Calculated properties

The (0 0 1) surface of Fe2Pt3Ni (P2/m, monoclinic) (19.8 Å film) was studied in RPBE, where its density of states within about 0.2 eV of the Fermi level equals 1.003 states/eV per atom, its spin polarisation near the Fermi level equals -59.01 % and its largest spin moment on one atom equals 3.112 μB. The (1 0 0) surface of Al2Cu (C2/m, monoclinic) (6.7 Å film) was studied in LDA, where its density of states within about 0.2 eV of the Fermi level equals 0.514 states/eV per atom. The (10-10) surface of MoN (P6_3/mmc, hexagonal) (12.3 Å film) was studied in PBEsol, where its density of states within about 0.2 eV of the Fermi level equals 0.541 states/eV per atom. Within PBE, the (111) surface of PdMg3 (Pm-3m) (7.2 Å film) (remark: doubtful) is found to have a density of states within about 0.2 eV of the Fermi level of 0.523 states/eV per atom.